Simulation summary

We ran PET-OMat-S (machine-learned potential) on HfZr5N5 (space group C2/m) and found that its K_0 is 214 GPa.
We ran PBEsol on Ni3Cu2Ga (space group Cmmm) and found that its K_0 is 194 GPa.
We ran SevenNet-l3i5 (machine-learned potential) on Mo3PdSe8 (space group R-3) and found that its K_0 is 117 GPa.
When Ca2PdIn8 (space group P4/mmm) is calculated with PBEsol, the K_0 is 52 GPa.
We ran EAM (force field) on Cu5Co2PtNi6 (space group Cm) and found that its K_0 is 150 GPa.
We ran MACE-MPA-0 (machine-learned potential) on SrIr2Si2 (space group P4/nmm) and found that its K_0 is 111 GPa.
We ran PET-OMat-S (machine-learned potential) on WPt5Zn4 (space group P4/mmm) and found that its K_0 is 184 GPa.
We ran PET-OMat-S (machine-learned potential) on YAu4Sn (space group P4/mmm) and found that its K_0 is 88 GPa.
When Cs2NiCl5 (space group I4mm) is calculated with PBEsol, the K_0 is 12 GPa.
When Ti2TaMo6 (space group C2/m) is calculated with EAM (force field), the K_0 is 209 GPa.
When Pt3ZnPbSb (space group Amm2) is calculated with PBEsol, the K_0 is 126 GPa.
We ran PBEsol on La2FeGe4 (space group Amm2) and found that its K_0 is 78 GPa.
When TiW5PtAl (space group Pmm2) is calculated with MACE-MPA-0 (machine-learned potential), the K_0 is 294 GPa.
We ran PET-MAD-S 1.6 (machine-learned potential) on Mg4AuZn3 (space group R-3m) and found that its K_0 is 57 GPa.
We ran MACE-MPA-0+D3(BJ) (machine-learned potential) on MgHg3O2S2 (space group C2) and found that its K_0 is 68 GPa.
We ran SevenNet-l3i5 (machine-learned potential) on Ir3RhP8 (space group P1) and found that its K_0 is 176 GPa.